Simulation summary

When the monoclinic Fe₃Pt₄Ni₂(100) surface (C2/m) (thickness t = 3.9 Å) is calculated with AM05, the net moment is 1.41 μB per atom.
When the tetragonal Mg₂TiAu₃(101) surface (P4/mmm) (thickness t = 12.0 Å) is calculated with MS-PBEl, the net moment is 0.19 μB per atom.
We ran r²SCAN on monoclinic Ni₂Ru₂Co₄Si₃Ge (Pm) and found that its net moment is 0.42 μB per atom.
When monoclinic BaUTe₄ (C2/m) is calculated with r²SCAN (remark: doubtful), the net moment is 0.37 μB per atom.